| compound | symmetry | case | method | result |
|---|---|---|---|---|
| Mn4Ni15Ga | P4/mmm | point defect P_i | r²SCAN | relaxation volume of one P interstitial 17.4 Å^3; change in total cell magnetisation on addition of one phosphorus atom -1.44 Bohr magnetons |
| Zr24P8H | P2 | (010) surface | r²SCAN+rVV10 | surface formation energy 2.15 J/m2 |
| Cu2SiTe2Se | Cmc21 | - | r²SCAN+rVV10 | formation energy from the elements -0.14 eV atom⁻¹ |
| GaTi4N3 | P63/mmc | point defect C_i | GGA-PBEsol | binding energy of a single interstitial C atom -2.34 eV; relaxation volume of one C interstitial 5.5 Å^3; change in total cell magnetisation on addition of one carbon atom 0.00 Bohr magnetons |
| InHf6N3 | P21/m | - | GGA-PBEsol | net magnetization 0.00 μB/atom |
| Er2Ni5B4(001) | C2/m | - | RPBE | RPBE-calculated hydrogen adsorption energy ΔE_H* -0.66 eV |
| Bi2AsS2 | C2/m | - | HSE | theoretical E_gap 0.61 eV |
| NdIrIn2(010) | Cmcm | - | RPBE | RPBE-calculated hydrogen adsorption energy ΔE_H* -0.20 eV; RPBE-calculated sulfur adsorption energy ΔE_S* -1.87 eV; RPBE adsorption energy difference E_ads(H) − E_ads(S) 1.66 eV |